Simulation summary

crystalline Hf gate on HfSiO4 / DFT-r2SCAN (remark: a learned potential made the glass) / work function of the metal surface exposed by separating the interface: 4.260 eV / ideal work of separation with unrelaxed surfaces: 3.117 J/m2
CuIr gate on ZrO2 / DFT-r2SCAN (remark: a learned potential made the glass) / work function of the metal surface exposed by separating the interface: 4.385 eV / ideal work of separation with unrelaxed surfaces: 1.670 J/m2
Ta3Rh gate on HfO2 / DFT-r2SCAN (remark: a learned potential made the glass) / work function of the metal surface exposed by separating the interface: 4.025 eV / ideal work of separation with unrelaxed surfaces: 3.288 J/m2
largely disordered Zr3Ir on amorphous HfO2 with 7 O/nm² between them / DFT-r2SCAN (remark: a learned potential made the glass) / work function of the metal surface exposed by separating the interface: 3.860 eV